Simulation summary

Cu2InBTe3Se (space group P1) by r2SCAN meta-GGA -> CBM effective mass 0.23 m0
monoclinic Rb<sub>2</sub>CdZn<sub>2</sub>O<sub>4</sub> (space group No. 12) by DFT-LDA -> CBM effective mass 0.30 m0
orthorhombic Rb<sub>2</sub>PdF<sub>3</sub>Br (space group No. 38) by GAM (remark: doubtful) -> CBM effective mass 1.53 m0
Cs2K2ZnAs2 (space group R-3m) by SOGGA -> CBM effective mass 0.25 m0
tetragonal Rb<sub>2</sub>CaF<sub>4</sub> (space group No. 139) by DFT (PBEsol) -> CBM effective mass 0.51 m0
trigonal Hf<sub>2</sub>ZrS<sub>4</sub>Se<sub>2</sub> (space group No. 156) by optPBE-vdW -> CBM effective mass 0.60 m0
tetragonal K<sub>5</sub>AgO<sub>2</sub>Te (space group No. 123) by HSE06 hybrid DFT (remark: doubtful) -> CBM effective mass 0.60 m0
rhombohedral BaSnTe<sub>2</sub> (space group No. 166) by DFT-LDA -> CBM effective mass 0.19 m0
orthorhombic Rb<sub>2</sub>Na<sub>2</sub>TiSe<sub>4</sub> (space group No. 21) by r2SCAN meta-GGA (remark: doubtful) -> CBM effective mass 2.15 m0
tetragonal Li<sub>2</sub>CaOTe (space group No. 123) by DFT (PBEsol) -> CBM effective mass 0.30 m0
orthorhombic Ba<sub>2</sub>La<sub>2</sub>AgAuSe<sub>2</sub>Te<sub>4</sub> (space group No. 38) by DFT (PBEsol) -> CBM effective mass 0.83 m0
triclinic Li<sub>2</sub>Sn<sub>2</sub>BrCl<sub>5</sub> (space group No. 1) by DFT-LDA (remark: doubtful) -> CBM effective mass 1.01 m0
Al2Ga3N3O3 (space group Pmm2) by r2SCAN+D3(BJ) -> CBM effective mass 0.29 m0
cubic Cs<sub>2</sub>SrRuO<sub>6</sub> (space group No. 225) by r2SCAN meta-GGA -> CBM effective mass 0.88 m0
tetragonal Ga<sub>2</sub>GeS (space group No. 122) by r2SCAN meta-GGA -> CBM effective mass 0.09 m0
BeZn3SeTe3 (space group Cm) by r2SCAN+SOC -> CBM effective mass 0.19 m0
tetragonal B<sub>2</sub>NP (space group No. 115) by r2SCAN meta-GGA -> CBM effective mass 0.32 m0
trigonal SrAg<sub>2</sub>Te<sub>2</sub> (space group No. 164) by r2SCAN meta-GGA -> CBM effective mass 0.14 m0
tetragonal AgBSe<sub>2</sub> (space group No. 122) by DFT (PBEsol) -> CBM effective mass 0.37 m0
AgZnSH (space group R-3m) by HSE06 hybrid DFT -> CBM effective mass 0.77 m0
rhombohedral MgGeN<sub>2</sub> (space group No. 160) by MGGAC -> CBM effective mass 0.19 m0
MgZn4Se2Te3 (space group R3m) by r2SCAN+SOC -> CBM effective mass 0.16 m0
Sr3P2 (space group C2/m) by r2SCAN meta-GGA -> CBM effective mass 0.25 m0
CsRbIn2Br6 (space group Cm) by r2SCAN meta-GGA -> CBM effective mass 1.22 m0